crystal  symmetry  system  theory  result
Zr4Nb2CN5  Pm  -2% biaxial strain in the (100) plane  SevenNet-l3i5 (machine-learned potential)  E_strain 13.03 meV per atom; ⟨σ∥⟩ (tension positive) -8.949 GPa
TaW2  Fmmm  +1.2% uniaxial strain along [001]  MACE-MPA-0 (machine-learned potential)  E_strain 2.174 meV per atom; stress along the uniaxial loading direction (positive for tension) 3.451 GPa
Ti3SiO8  P2/m  -2.4% biaxial strain in the (001) plane  PET-OMat-S (machine-learned potential)  E_strain 12.76 meV per atom; ⟨σ∥⟩ (tension positive) -8.471 GPa
Ga3AlPAs3  Amm2  +1.6% uniaxial strain along [010]  PET-OMAD-S (machine-learned potential)  E_strain 1.771 meV per atom; stress along the uniaxial loading direction (positive for tension) 1.599 GPa
WMoS3Se  -  sheet, -1.6% uniaxial strain in its plane, at right angles to a shortest lattice vector  PET-OMAD-S (machine-learned potential)  E_strain 2.851 meV per atom; 2D uniaxial stress σ (positive in tension) -1.975 N/m
BaZnOS  Cmcm  -3% uniaxial strain along [100]  PBEsol+U  E_strain 5.886 meV per atom; stress along the uniaxial loading direction (positive for tension) -3.325 GPa
CoNiCu2  P4mm  -3.6% biaxial strain in the (001) plane, other dimensions held  EAM (force field)  E_strain 32.74 meV per atom; ⟨σ∥⟩ (tension positive) -14.46 GPa
wurtzite CdS  P6_3mc  -2% uniaxial strain along [11-20]  PET-MAD-S 1.6 (machine-learned potential)  E_strain 1.546 meV per atom; stress along the uniaxial loading direction (positive for tension) -0.954 GPa